Calculations on gaseous Rh(acac)(cod) (name: (acetylacetonato)(1,5-cyclooctadiene)rhodium) with ωB97X-D3(BJ) yield a center–ligand internuclear distance R(Rh–O) of 2.050 Å, a smallest rhodium–carbon internuclear separation (central atom to ligand) of 2.090 Å, a longest center-to-ligand Rh–C distance of 2.106 Å, an O-Rh-O bond angle of 91 degrees and a O-Rh-cod angle of 135 degrees. Calculations on the O-vacancy pair (O_N–V_Si) in sinoite (Si₂N₂O) (net charge +1 e) with r2SCAN (remark: such values missed their lab check) yield an initial-state ΔBE(N 1s) vs. defect-free crystal (single atom at r = 3.3 Å from defect center) of 0.97 eV, an initial-state ΔBE(O 1s) vs. defect-free crystal (single atom at r = 3.3 Å from defect center) of 0.55 eV, an initial-state ΔBE(O 1s) vs. defect-free crystal (single atom at r = 3.6 Å from defect center) of 1.04 eV, an initial-state O 1s core-level binding-energy shift relative to the perfect crystal (single atom 4.0 Å from the defect center, lower value of the 2 inequivalent sites at that distance) of 0.40 eV, an O 1s BE shift vs. defect-free bulk in the initial-state approximation (single atom 4.0 Å from the defect centre, higher-valued of 2 environments at this distance) of 0.56 eV and an initial-state ΔBE(N 1s) vs. defect-free crystal (single atom at r = 4.3 Å from defect center) of 0.43 eV. Calculations on the wet-etch reaction in which HCl in water breaks the Si-Si bond of silicon modeled as a SiH₂(SiH₃)-SiH₃ cluster (reactants plus 3 explicit H2O, preformed etchant complex conc. 1 M, direct non-adduct route) with LC-ωPBE-D3(BJ)/SMD//B3LYP-D4 (remark: this method missed its lab check; the change with temperature is unreliable) yield a log10(k_Eyring/s⁻¹) per bond at 80 °C with 1 mol/L pre-associated etchant of -8.1. With r2SCAN, we obtain for a Zn atom (bonded to 5 O at 1.94 to 2.24 Å) in a-InGaZnO (In:Ga:Zn = 2:1:2) (melt-quench model no. 3, without defects) (remark: such values missed their lab check; a learned potential made the glass) a ⁶⁷Zn quadrupolar coupling constant C_Q of -11.7 MHz and a ηQ of 0.89. Calculations on the removal of one surface atom as SiF4(g) on initially bare Si0.5Ge0.5(100), with buckled dimers (p(2×2)), after adsorbing 13.1 F per nm² (lateral cell area of 1.23 nm²) with r2SCAN+rVV10 (remark: not checked against measurements; a rebuilt layer, which a real surface needn't reach; an upper bound; one random arrangement of the alloy) yield a lowest-energy removal cost among the sites examined, any ligands taken off the surface of 1.31 eV. Calculations on an unsupported 7-cation-layer ZrO₂ (100) slab cleaved from the monoclinic P21/c phase (clean slab) with r2SCAN+rVV10 (remark: not checked against measurements) yield an avg. cation Bader charge, cation layer no. 1 from higher-vacuum-level surface of 2.58 e, an avg. cation Bader charge, cation layer no. 2 from higher-vacuum-level surface of 2.66 e, an avg. cation Bader charge, cation layer no. 3 from higher-vacuum-level surface of 2.67 e, an avg. cation Bader charge, cation layer no. 4 from higher-vacuum-level surface of 2.67 e, an avg. cation Bader charge, cation layer no. 5 from higher-vacuum-level surface of 2.67 e and an avg. cation Bader charge, cation layer no. 6 from higher-vacuum-level surface of 2.64 e. Calculations on SiCl₂SiCl₃ adsorbed on the Si-terminated C54 TiSi₂(111) surface with rev-vdW-DF2 yield a minimum bond length from adsorbed-species silicon to surface titanium of 2.61 Å, a shortest bond from adsorbate Si to surface Si of 2.87 Å, a longest Cl–Si bond in the adsorbed species of 2.14 Å and a length of the Si–Si bond in the adsorbed state of 2.38 Å. With ωB97M-V/SMD//B3LYP-D4, we obtain for the breaking of the Ge-Si bond in a cluster model of SiGe, Ge(SiH₃)F₂-SiH₃, on reaction with F⁻ in the aqueous phase (3 extra explicit H2O, [etchant] = 1 M, associative pathway) (remark: this method missed its lab check; in ωB97M-V/SMD it lies below a neighboring minimum, so is no barrier from that side) a ΔG(TS4) vs. separated reactants (H transfer, 25 °C) of 123.9 kJ/mol. Calculations on the gas-phase dissociative electron attachment e⁻ + SiCl2(OtBu) → SiCl2⁻ + OtBu with r2SCAN-D4//ωB97X-D3(BJ) (remark: not checked against measurements) yield a thermochemical onset at 0 K of 1.88 eV. Calculations on the N interstitial (Nᵢ) in 4H-SiC (4H polytype, charge +1, C1 but nearly Cs symmetry, local vibrational mode: the highest of 3, mainly a stretch of C-N) with PBEsol at r2SCAN's lattice yield a vibrational frequency in the harmonic approximation of 1404 cm^-1. With ωB97M-V//ωB97X-D3(BJ), we obtain for gaseous PCl2(SH) (name: dichloro(sulfanyl)phosphine) (remark: not checked against measurements) a first vertical ionization energy of 9.83 eV, an adiabatic ionization energy of 9.27 eV, an EA (adiabatic) of 1.35 eV and a vertical detachment energy of the anion of 3.32 eV. With HSE06-D3(BJ)//r2SCAN+rVV10, we obtain for the ligand transfer F* + Ga(CH3)3 → CH3* + GaF(CH3)2, which hands CH3 to a top Hf atom (originally bonded to 5 F and 3 O) on fluorinated monoclinic HfO2(-111), with 18.3 F per nm² (1.31 nm² cell) (remark: not checked against measurements; the starting site has a lower form; the surface is metastable, as it has a lower form) a pre-reaction adsorption energy, negative for a bound state of -0.64 eV, a ΔEr from isolated reactants to desorbed products of 0.93 eV, a reaction energy before product desorption, relative to the separated reactants of -0.07 eV and an energy change on desorption of the gaseous product of 1.00 eV. Calculations on a Si atom (in C3H9Si; bonded to 3 C, and to Si of the surface) of the adsorbed product of the step Si-H* + SiMe3(NMe2) → Si-SiMe3* + HNMe2 on Si(111) surface with each outermost Si atom capped by one H atom (coverage 0.87 × 10¹⁴ cm⁻²) with r2SCAN on r2SCAN+rVV10 geometries (remark: the product may have lower forms) yield an initial-state Bader charge of Si (no core hole) of 2.27 e, a Bader charge on core-ionised Si, counting the hole's positive charge of 1.03 e and a Bader electrons gained by the adsorbate upon core-hole creation (overestimates the charge transfer) of 0.93. Calculations on the reaction Sc* + 3 F* + 3 Sn(acac)2(g) → Sc vacancy + Sc(acac)3(g) + 3 SnF(acac)(g) at a top Sc atom (originally bonded to 6 F) on ScF3(100) at its sixfold site (1.62 nm² cell) with ωB97M-V//r2SCAN+rVV10 (remark: r2SCAN+rVV10 missed its lab check on which materials etch; includes a rearrangement of the surface; the vacancy's form may be peculiar to r2SCAN+rVV10) yield an overall reaction energy per removed atom of 2.64 eV. With PBE0-D3(BJ)//ωB97X-D3(BJ), we obtain for dissociative electron capture by Mo(CO)(NO) in the gas phase giving Mo(CO) + NO⁻ (remark: not checked against measurements; a ground state's spin is unsure) a thermochemical onset at 0 K of 2.69 eV. Calculations on the reaction [C5H7O2]* + Ru(chd)(CO)3 → [C5H7O2]Ru(chd)(CO)2* + CO (Ru(chd)(CO)3 = tricarbonyl(1,3-cyclohexadiene)ruthenium) at a full inhibitor layer of acetylacetone (enol) (bound by Hacac + NH2* → C5H7O2* + NH3; 3.4 per nm²), less one molecule per cell, on amorphous Si3N4 with 4.3 NH2 and 4.3 NH per nm² (1.16 nm² cell, gas at 10 Pa) with transition-state theory on r2SCAN+rVV10 (remark: not checked against measurements; a lower path may exist; from a constrained structure, not a true saddle; its edge-sharing tetrahedra may be unusually reactive; one patch of a glass that a learned potential made; the separated products may be too high; the slab has a lower form; with estimated vibrations) yield a log10 of the net rate per site in s⁻¹ at 150 °C, ignoring competing reactions of -14.5, a log10 of the net rate per site in s⁻¹ at 250 °C, ignoring competing reactions of -11.9 and a log10 of the net rate per site in s⁻¹ at 350 °C, ignoring competing reactions of -10.1. Calculations on interstitial H in amorphous In-Ga oxide (In:Ga = 2:1) (180-atom sample no. 1) with HSE06 (relaxed in HSE06) + transition-state theory with r2SCAN prefactors (remark: a learned potential made the glass; the activation energy is too high, to judge by measurements) yield an activation energy of diffusion for the defect in the +1 charge state, 100–400 °C of 1.23 eV and a log10 of the diffusion pre-exponential factor D0 in cm²/s, charge state +1, 100 to 400 °C of -1.6. With r2SCAN+rVV10//rev-vdW-DF2, we obtain for the decomposition of adsorbed SiCl₃OCH(CH₂N(CH₃)₂)(CH₃) to adsorbed SiCl₂OCH(CH₂N(CH₃)₂)(CH₃) and adsorbed Cl over the Ni/Si-terminated (111) surface of NiSi (remark: the same calculation in rev-vdW-DF2 missed its lab check; it probably has a faster way to split) an activation energy from the adsorbed reactant of 1.07 eV and an Ea,app (from the gas-phase reactant) of -0.64 eV. With r2SCAN-D4//ωB97X-D3(BJ), we obtain for the gas-phase ion-pair formation e⁻ + InMe2(iBu) → InMe(iBu)⁺ + CH3⁻ + e⁻ (remark: not checked against measurements) a thermochemical onset at 0 K of 8.15 eV. Calculations on the gas-phase reaction Si(OEt)4 → Si(OH)(OEt)3 + C2H4 with ωB97M(2)//PBE0-D3(BJ) (remark: not checked against measurements) yield an enthalpy of reaction at 298 K of 58.6 kJ/mol. Calculations on an O atom (bonded to 2 In and 1 Ga; 3.83 Å from the defect) at an O vacancy (charge 0; the missing O was bonded to 4 In; nearest metals In at 2.0 Å, In at 2.1 Å, In at 2.5 Å, In at 2.5 Å and Ga at 3.5 Å) in low-density amorphous InGaZnO₄ (5.53 g/cm³) with LAK on r2SCAN geometries (remark: such values missed their lab check; a learned potential made the glass) yield a C_Q (e²qQ/h) of ¹⁷O of 6.62 MHz. With RPBE + transition-state theory with r2SCAN vibrations, we obtain for a Ta self-interstitial (Taᵢ) in tantalum silicide TaSi₂ (space group P6₂22) (remark: the same calculation in r2SCAN missed its lab check on diffusion in compounds; a lower path may exist) a lg D of the defect itself, ⊥ c, 300 °C, D in cm² s⁻¹ of -7.9. Calculations on an H atom (of a hydroxyl; nearest O at 0.969 and 2.40 Å; its O has Zn at 2.08 Å (which has 5 O), Zn at 2.10 Å (4 O), In at 2.35 Å (3 O)) at interstitial H (charge -1; as a hydroxyl; nearest metals Zn at 2.3 Å, Zn at 2.5 Å, Zn at 2.6 Å, In at 2.9 Å and Zn at 2.9 Å) in a-InGaZnO (In:Ga:Zn = 1:1:2) with LAK on r2SCAN geometries (remark: such values missed their lab check, which had only other elements; a learned potential made the glass; it may ionize in a larger cell; metals trap two of the electrons, and in HSE06 such forms are almost never as stable as charge +1; includes a lasting rearrangement of the glass) yield a ²H quadrupole coupling constant C_Q of 0.294 MHz and a ηQ of 0.03. With PBE0-D3(BJ)/SMD//B3LYP-D4, we obtain for the aqueous cleavage of the Sn-O bond of Sn(OH)3-OSn(OH)2CH3 (a cluster model of a tin-oxo resist) by F⁻ (1 M etchant, 3 more waters treated explicitly, bond from the metal to the incoming group forms first) (remark: this method missed its lab check; the change with temperature is unreliable; the metal has fewer neighbors than in many solids, so may react far more easily than its film; the metal may hold too few waters; ωB97M-V's barriers on metals are below measured ones; forms with a further bridge, which can be much lower, were left out) a log10 of the Eyring rate constant per bond (s⁻¹) at 80 °C and 1 M etchant of 7.1.